Calculated properties

When Ca3MgZn2N2Sb2 (Pm) is calculated with LDA, the theoretical band gap is 0.0 eV.
When GeCl2F3I (Cmce) (at 0.5 GPa) is calculated with r2SCANh, the theoretical band gap is 2.6 eV.
We ran PBEsol on ordered Ge1.5Si1.5C (Pmm2) (uniaxial strain ε = -1.2% along [001]) and found that its theoretical band gap is 0.0 eV.
We ran PBEsol on Sr2HfNiO6 (P4/mmm) (under biaxial strain of -2.25% in the (110) plane, other dimensions fixed) and found that its theoretical band gap is 0.0 eV.
When C16H8Br8GaS4Se8 (C2/c) (+1% uniaxial strain along [001]) is calculated with LDA, the theoretical band gap is 0.0 eV.
We ran HSE06 on Si7C5Ge2 (R3m) and found that its theoretical band gap is 0.0 eV.
When CaPt2AlGa (P4/nmm) is calculated with HSE06, the theoretical band gap is 0.0 eV.
When Cd4MgS4Te (Imm2) is calculated with HSE06, the theoretical band gap is 1.6 eV.
When CdHfO3 (R-3) (at 6 GPa) is calculated with PBEsol, the theoretical band gap is 3.1 eV.
We ran HSE06 on K3Nb2S11 (C2/c) and found that its theoretical band gap is 2.3 eV.
When C6H9N5Pd (P-1) (at 2 GPa) is calculated with DD-r2SCANH, the theoretical band gap is 6.1 eV.
We ran HSE06 on yttrium disilicide (Cmcm) and found that its theoretical band gap is 0.0 eV. In the lab, YSi2 (phase not stated) shows a band gap of 0 eV (metallic, no gap).
We ran r2SCANh on carbon tetrafluoride (Cmc21) and found that its theoretical band gap is 11.4 eV.
When CrCoPt2 (P4/mmm) is calculated with HSE12s (remark: doubtful: the cell isn't fully relaxed), the theoretical band gap is 0.0 eV.
We ran HSEsol+SOC on NiAs-type aluminum arsenide and found that its theoretical band gap is 0.0 eV. Experimentally, AlAs (cubic, F-43m) has a band gap of 2.16 eV (indirect).
We ran HSE06 on MnP-type iridium monosilicide (under uniaxial strain of +4.5% in the [010] direction, other dimensions fixed) and found that its theoretical band gap is 0.0 eV.
When C2H6Cl5TaTe (Cmc21) is calculated with r2SCAN+D3(BJ), the theoretical band gap is 2.1 eV.
We ran TM on Mo4W5 (C2/m) (-2% isotropic strain within the (001) plane) and found that its theoretical band gap is 0.0 eV.
We ran PBEsol on MgHg5Se2Te4 (P3m1) and found that its theoretical band gap is 0.0 eV.
When ordered Sc0.25Al0.75N (R3m) (-2.25% isotropic strain within the (11-20) plane) is calculated with r²SCAN, the theoretical band gap is 3.4 eV.
When Rb2Li2ZrSe4 (C222) (cell parameters taken from Rb2Li2ZrTe4) is calculated with PBEsol, the theoretical band gap is 2.4 eV.
When tungsten diselenide (P-6m2) (+1.5% isotropic strain within the (0001) plane) is calculated with TM, the theoretical band gap is 1.1 eV. When unstrained WSe2 (phase not stated) is measured, the band gap is 1.2 eV (layer-type structure).
We ran LAK on RuWO5 (Amm2) and found that its theoretical band gap is 0.0 eV.
We ran GW (G0W0 from PBEsol) on Al7Sb5As2 (R3m) and found that its theoretical band gap is 1.3 eV.
We ran PBEsol+SOC on LaPd3 (P63/mmc) and found that its theoretical band gap is 0.0 eV. As measured, LaPd3 (Pm-3m) has a band gap of 0 eV (a metal, no gap).
When W2Ta3Ni (Cm) (cell parameters taken from W2Mo3Ni) is calculated with PBEsol, the theoretical band gap is 0.0 eV.
When C7H4BrNS (P21) (4.5 GPa) is calculated with evGW0@r2SCAN, the theoretical band gap is 4.0 eV.
We ran HSE06 on L10 NiFe (P4/mmm) (+2.25% shear strain between [001] and [110]) and found that its theoretical band gap is 0.0 eV.
When Sn2WMoS8 (P3m1) (uniaxial strain ε = -1.5% along [1-100]) is calculated with r2SCAN0 (remark: doubtful: the step to a band edge, which was taken from another method's bands, may not hold here), the theoretical band gap is 1.0 eV.
We ran r2SCANh+SOC on rubidium dibromoiodide (R-3m) (uniaxial strain ε = +1.2% along [0001]) and found that its theoretical band gap is 2.7 eV.
When MgAl10O16 (R3m) (uniaxial strain ε = +0.8% along [1-100]) is calculated with HSE06, the theoretical band gap is 6.5 eV.
When Pd5Ag2Bi (I4/mmm) is calculated with PBEsol+DMFT, the theoretical band gap is 0.0 eV.